First-principles data

reaction AlH(Cp)* → AlH* + (Cp)* on Al-terminated γ-TiAl(110) / rev-vdW-DF2 / breaking Al-C bond distance at the TS: 2.42 Å / magnitude of the imaginary frequency at the transition state in the rigid-slab approximation: 46 cm⁻¹ / Bader charge on the adsorbate in the transition state (net): -0.57 e / ZPVE correction to the forward barrier height: -0.03 eV
elementary step Al(CH₃)₂I* + * → Al(CH₃)I* + CH₃* on Mo(321) / rev-vdW-DF2 (remark: the saddle is mainly another motion than the bond's breaking; a reactant or product has no intact minimum; further bonds break past the saddle) / breaking Al-C bond distance at the TS: 2.00 Å / magnitude of the imaginary frequency at the transition state in the rigid-slab approximation: 42 cm⁻¹ / Bader charge on the adsorbate in the transition state (net): -0.25 e / ZPVE correction to the forward barrier height: -0.01 eV
elementary step Al(C₂H₅)₃* → Al(C₂H₅)₂* + C₂H₅* on θ-CuAl₂(001) with Al termination / rev-vdW-DF2 (remark: the saddle has no imaginary mode on a rigid slab) / breaking Al-C bond distance at the TS: 2.55 Å / Bader charge on the adsorbate in the transition state (net): -0.48 e / ZPVE correction to the forward barrier height: 0.01 eV
Al(CH₂CHCH₂)Cl* fragmentation step giving AlCl* + CH₂CHCH₂* on an IrAl(110) slab with an Al/Ir mixed termination / rev-vdW-DF2 / breaking Al-C bond distance at the TS: 2.99 Å / magnitude of the imaginary frequency at the transition state in the rigid-slab approximation: 125 cm⁻¹ / Bader charge on the adsorbate in the transition state (net): 0.47 e / ZPVE correction to the forward barrier height: -0.02 eV